DFT results

Compound & Symmetry & Method & ρ$_{calc}$ [g/cm3] & Average distance from each atom to its closest neighbor [Å] & Cell parameter a [Å] & c-axis length [Å] & Average distance from the Ga site to its 6 nearest neighbors [Å] \\
\hline
ordered Ga$_{1.5}$In$_{0.5}$S$_3$ & R3 & DFT (r2SCAN) & 4.468 & 2.405 & 6.264 & 16.94 & 2.480 \\